Simulation summary

We ran PBE on InSn (P4/mmm) (remark: doubtful: it includes the strain energy of another functional's geometry) and found that its energy of mixing from In and Sn in the I4/mmm structure is 4.491 meV/atom. We ran PBE on In₃Sn (I4/mmm) (remark: doubtful: it includes the strain energy of another functional's geometry) and found that its energy of mixing from In and Sn in the I4/mmm structure is 4.866 meV/atom.